Computed values

r2SCAN predicts that Ag2ZnF8 (space group P21/c, monoclinic) (temperature: 300 K) has a median free path (heat carriers) of 12 nm, a median speed (heat carriers) of 1.8 km/s and a median lifetime (heat carriers) of 6.5 ps. r2SCAN predicts that AgPtRhO4 (space group Imma, orthorhombic) (temperature: 600 K) has a lattice thermal conductivity (a) of 3.5 W/(m K), a lattice thermal conductivity (b) of 3.4 W/(m K) and a lattice thermal conductivity (c) of 3.0 W/(m K). r2SCAN+rVV10 gives ZrTeSeS (space group P21/m) (at 600 K) a median free path (heat carriers) of 19 nm, a median speed (heat carriers) of 2.1 km/s and a median lifetime (heat carriers) of 7.8 ps. HSE06 predicts that AgAs3O8 (space group C2/m, monoclinic) has an electronic permittivity of 3.31, a refractive index of 1.82, a birefringence of 0.108, a reflectance below the gap of 0.084 and an electronic polarisability of 16.4 Å³ per formula unit.